## *CH$_3$CHCH$_2$ → *CH$_2$CHCH$_2$ + *H over Mo(321)
harmonic transition-state theory on r2SCAN+rVV10//rev-vdW-DF2 results
remark: the same calculation in rev-vdW-DF2 missed its lab check on barriers
log10 of the forward rate constant in s⁻¹ (200 °C): 10.2
log10 of the forward rate constant in s⁻¹ (300 °C): 10.7
log10 of the forward rate constant in s⁻¹ (400 °C): 11.1
log10 of the backward rate constant in s⁻¹ (300 °C, per site at unit coverages): 2.0
log10 of the reaction probability per collision from the gas (300 °C): 0.0

## the reaction CH3CH2C(O)CHCCHC* → CH3CHC(O)CHCCHC* + H* on Ru(0001)
harmonic transition-state theory on RPBE//rev-vdW-DF2 results
log10 of the forward rate constant in s⁻¹ (200 °C): 8.6
log10 of the forward rate constant in s⁻¹ (300 °C): 9.3
log10 of the forward rate constant in s⁻¹ (400 °C): 9.9
log10 of the backward rate constant in s⁻¹ (300 °C, per site at unit coverages): 9.1

## the reaction Ni(CH2CHCH)* → Ni* + CH2CHCH* on Ni/Si-terminated NiSi(111)
harmonic transition-state theory on optB88-vdW//rev-vdW-DF2 results
remark: the same calculation in rev-vdW-DF2 missed its lab check on barriers; the saddle has no imaginary mode on a rigid slab
log10 of the forward rate constant in s⁻¹ (200 °C): 4.9
log10 of the forward rate constant in s⁻¹ (300 °C): 6.3
log10 of the forward rate constant in s⁻¹ (400 °C): 7.3
log10 of the backward rate constant in s⁻¹ (300 °C, per site at unit coverages): 6.0

## the reaction CH2CNHCH2* → CH2CNHCH* + H* on Rh(111)
harmonic transition-state theory on rev-vdW-DF2 results
remark: this method missed its lab check on barriers
log10 of the forward rate constant in s⁻¹ (200 °C): 7.6
log10 of the forward rate constant in s⁻¹ (300 °C): 8.6
log10 of the forward rate constant in s⁻¹ (400 °C): 9.4
log10 of the backward rate constant in s⁻¹ (300 °C, per site at unit coverages): 7.5

## NCHCHN* dissociation to CHCHN* + N* on the NiAl(110) surface exposing both Al and Ni
harmonic transition-state theory on RPBE//rev-vdW-DF2 results
log10 of the forward rate constant in s⁻¹ (200 °C): -7.3
log10 of the forward rate constant in s⁻¹ (300 °C): -3.8
log10 of the forward rate constant in s⁻¹ (400 °C): -1.3
log10 of the backward rate constant in s⁻¹ (300 °C, per site at unit coverages): 1.8

## the reaction cyclo[CCHCHCHCH]* → CHCHCHCHC* on Si-terminated tetragonal MoSi2(112)
harmonic transition-state theory on RPBE//rev-vdW-DF2 results
remark: the barrier may be too low, as DFT didn't follow the whole path
log10 of the forward rate constant in s⁻¹ (200 °C): 4.5
log10 of the forward rate constant in s⁻¹ (300 °C): 6.0
log10 of the forward rate constant in s⁻¹ (400 °C): 7.0

## CHCHCHCHCC* → CCHCHCHCC* + H* on the Mo/N-terminated β-Mo$_2$N(001) surface
harmonic transition-state theory on RPBE//rev-vdW-DF2 results
log10 of the forward rate constant in s⁻¹ (200 °C): 9.5
log10 of the forward rate constant in s⁻¹ (300 °C): 10.3
log10 of the forward rate constant in s⁻¹ (400 °C): 10.8
log10 of the backward rate constant in s⁻¹ (300 °C, per site at unit coverages): 5.7

## reaction cyclo[C(CF3)CHC(CF3)OSiHO]* → SiHOC(CF3)(CHC(CF3)(O))* on Cu(111)
harmonic transition-state theory on rev-vdW-DF2 results
remark: this method missed its lab check on barriers
log10 of the forward rate constant in s⁻¹ (200 °C): 2.6
log10 of the forward rate constant in s⁻¹ (300 °C): 4.4
log10 of the forward rate constant in s⁻¹ (400 °C): 5.7
log10 of the backward rate constant in s⁻¹ (300 °C): 12.3